## Y6RhBi2 [P-62m]
r²SCAN+rVV10 results
formation energy: -0.76 eV/atom

## Fe2B7 [Pbam]
r²SCAN results
formation energy: -0.10 eV/atom

## C7H7ClO4 [P-1]
r²SCAN+rVV10 results
formation energy: -0.54 eV/atom

## G-phase Fe16Nb6Si7 [Fm-3m]
r²SCAN results
formation energy: -0.31 eV/atom